## carbon-doped GaAs grown at 480 °C and anion share 0.8 with a dopant concentration of 10^15.4 cm⁻³
r2SCAN results
remark: an upper limit
log10 of the solubility per cm³: 10.00